Simulation summary

rSCAN gives a neutral beryllium monovacancy in BBe2CsF2O3 in R32, rhombohedral (36-atom cell) a total spin moment m_s of the cell of 2 μ_B and a largest local spin magnetic moment μ_spin of 0.357 μ_B.

DFT-PBEsol gives a neutral germanium monovacancy (3-fold site) in C3Ge2Si3Sn2 in Cm, monoclinic (30-atom cell) a density of states within about 0.4 eV of the Fermi energy of 0.179 states/eV per atom.

DFT-PBEsol predicts that a lead-on-platinum substitution in fluorite-type Ga2Pt (1 in 8) (remark: doubtful) has a substitution energy E_sub of 2.24 eV.

DFT-PBEsol gives Al6AsP4Sb in Cm, monoclinic a minimum distance between any two atoms of 2.359 Å.

DFT (LDA) predicts that TiMoC in I-4m2 has a density of states within about 0.2 eV of the Fermi energy of 0.596 states/eV per atom.

DFT-PBEsol gives Cu3In2O6Sc in C2/m, monoclinic a volume of 13.3 Å³ per atom.

HSE03 gives C2Si in P3m1, trigonal a calculated lowest direct bandgap of 3.949 eV.

r2SCAN+rVV10 predicts that Li2SSe in P6_3mc, hexagonal has a ΔH_mix relative to LiS (P63/mmc) and LiSe (P63/mmc) of 14.60 meV/atom.